First-principles data

## monoclinic Al₆NbHf(010) slab [#12], 3.9 Å film
PET-MAD-S 1.6 (machine-learned potential) results
surface energy: 1.9 J/m²